First-principles data

When an Al atom (in CH3AlCl; bonded to C and Cl, and to 2 Ru of the surface) of reacted AlMeCl2 (split into CH3AlCl (on Ru) and Cl (on Al and Ru)) on clean RuAl(110) (coverage 1.00 per nm²) is calculated with PBEsol ΔSCF on r2SCAN+rVV10 geometries (remark: its lab check passed, but had no case like this; its calibration, in a metal, may not carry over; other products may be lower), the Al 2p3/2 BE (vs. E_F, one-point calibration to experiment) is 72.86 eV.
We ran r2SCAN on the 14 Ga atoms in amorphous InGaZnO_x (In/Ga/Zn molar ratio 3/1/1) (defect-free, quenched sample 1) (remark: not checked against measurements; a learned potential made the glass) and found that its standard deviation of the initial-state Ga 1s core-level shift across atoms is 0.23 eV, its most negative Ga 1s core-level binding-energy shift from the average (initial-state approximation) is -0.37 eV and its maximum ΔE_B(Ga 1s) (initial-state, relative to the atoms' mean) is 0.47 eV.
When the aqueous cleavage of the Si-O bond of Si(OH)3-OSO2OH (a cluster model of SiO2 in sulfuric acid) by water (helped by H3PO4) (3 further explicit waters, etchant at 1 mol/L, an alternative to the lowest path found, associative path) is calculated with ωB97M-V/SMD//B3LYP-D4 (remark: this method missed its lab check), the Gibbs energy of activation at 25 °C taken as the largest increase from the reactants or any preceding minimum is 40.1 kJ/mol.
We ran transition-state theory on ωB97M-V//r2SCAN+rVV10 on the reaction O-H* + ZrCl4 → O-ZrCl3* + HCl (first ligand exchange) on OH-terminated β-Ga2O3(010) with 5.8 terminal OH/nm² plus 5.8 bridging OH/nm² (1.37 nm² cell) (remark: r2SCAN+rVV10 missed its lab check on barriers; other bonds change too; the products lie above the transition state) and found that its log10 of the surface reaction rate constant in s⁻¹, starting from the adsorbed state, at 100 °C is 0.8, its log10 of the surface reaction rate constant in s⁻¹, starting from the adsorbed state, at 200 °C is 3.2, its log10 of the surface reaction rate constant in s⁻¹, starting from the adsorbed state, at 300 °C is 4.8 and its log10 of the surface reaction rate constant in s⁻¹, starting from the adsorbed state, at 400 °C is 5.9.
When RuO4 on a (2×1)-O overlayer at threefold hollows on Mo(110), θ_O = 1/2 ML (coverage 0.89 per nm², reacted: split into RuO3 (on Mo) and O (on Mo), 1 Ru-O bond opened) is calculated with rev-vdW-DF2 (remark: not checked against measurements; other products may be lower), the reactive chemisorption energy, gas-phase reference (negative = exothermic) is -6.13 eV.
We ran a collision-limit estimate on r2SCAN-D4//PBE0-D3(BJ) on the gas-phase reaction [IrCl(PF3)2]2 → 2 IrCl(PF3)2 (remark: not checked against measurements) and found that its upper limit of log10 k∞ (k∞ in s⁻¹) at 200 °C is -1.0, its upper limit of log10 k∞ (k∞ in s⁻¹) at 300 °C is 2.6 and its upper limit of log10 k∞ (k∞ in s⁻¹) at 400 °C is 5.1.
We ran r2SCAN+rVV10 on the reaction MoOCl4 → MoOCl3* + Cl* at a full inhibitor layer of aniline (bound by aniline → C6H6N* + ½ H2; 2.0 per nm²), less one molecule per cell, on bare W(110) surface (1.48 nm² cell) and found that its Mo–Cl distance between the reacting atoms in the transition state is 3.26 Å, its Mo–W distance between the reacting atoms in the transition state is 2.58 Å and its Cl–W distance between the reacting atoms in the transition state is 4.10 Å.
When a fully strained (unrelaxed in-plane) epitaxial Cu layer on Pd(110) is calculated with r2SCAN+rVV10 (remark: this method missed its lab check on wetting; the program warned about an electronic state; the slab's magnetism may be an artefact; two layers have merged into one denser, buckled layer), the energy cost per atom of growing monolayer 3 from strain-free bulk metal is -0.13 eV.
We ran r2SCAN+rVV10 on Ca adatom on free-standing 1L 1H-MoS2 with a MoS6 nanopore (one Mo and all six S bonded to it absent) (at the transition state for passing through) and found that its perpendicular distance from the mid-plane of the sheet is 0.00 Å, its net Bader charge of Ca is 1.34 e, its m_Hirshfeld(Ca) is 0.12 μ_B, its total spin moment of the cell is 2 μ_B, its distance of closest approach between Ca and Mo atoms is 3.12 Å and its energy penalty for distorting the sheet is 0.08 eV.
When gaseous NC4H8 (name: the neutral radical of the pyrrolidino ligand) is calculated with binary-encounter-Bethe (BEB) theory on Hartree-Fock orbitals with an ωB97M-V threshold (remark: not checked against measurements), the electron impact energy at maximum σ_ion is 78 eV.
When the etch step CH2F2(g) → CH2F (on 1 Si) + F (on 1 Si) (CH2F2 breaking its C-F bond) on clean Si(100)-p(2×2) with asymmetric dimers (1.18 nm² cell) is calculated with transition-state theory on HSE06-D3(BJ)//r2SCAN+rVV10 (remark: not checked against measurements), the decadic logarithm of the barrier-crossing frequency per vacant site in s⁻¹ from the gas at 1 Torr and 25 °C is -0.6, the decadic logarithm of the barrier-crossing frequency per vacant site in s⁻¹ from the gas at 1 Torr and 250 °C is 0.5, the decadic logarithm of the barrier-crossing frequency per vacant site in s⁻¹ from the gas at 1 Torr and 600 °C is 1.4, the log10 k (k in s⁻¹, reaction from the adsorbed state, 25 °C) is 6.9 and the log10 k (k in s⁻¹, reaction from the adsorbed state, 250 °C) is 9.2.
When an isolated neutral Ti–Xe atom pair (lowest electronic state found, relative to the separate atoms) is calculated with scalar-relativistic r2SCAN (remark: not checked against measurements), the two-body interaction energy at 0.6 Å separation is 1086.0 eV, the two-body interaction energy at 0.7 Å separation is 644.4 eV, the two-body interaction energy at 0.8 Å separation is 411.2 eV and the two-body interaction energy at 0.9 Å separation is 275.0 eV.